Calculated properties

1. amorphous InGaZnO4 of low density (5.24 g/cm³), Ga atom (neighbours O at 1.83, 1.83 and 1.88 Å; H at 1.59 Å; nearest metal Zn at 3.06 Å; 1.59 Å from the defect) at an O vacancy holding two H (charge 0; as two H on metals; the missing O was bonded to 2 Ga and 2 Zn; nearest metals Ga at 1.8 Å, Zn at 2.1 Å, Ga at 2.7 Å, Zn at 2.7 Å and Zn at 3.6 Å): DFT-r2SCAN (remark: not checked against measurements; a learned potential made the glass; includes a lasting rearrangement of the glass; with the core hole its sign may differ) initial-state chemical shift of the Ga 1s binding energy from its mean in the defect-free film 0.08 eV, initial-state Ga 1s core-level shift (CLS) from the same atom's binding energy in the pristine structure 0.09 eV